{"compound": "Fe5Ni3", "space_group": "Cmmm", "method": "DFT-r2SCAN", "shear modulus [GPa]": 77, "E-modulus [GPa]": 202}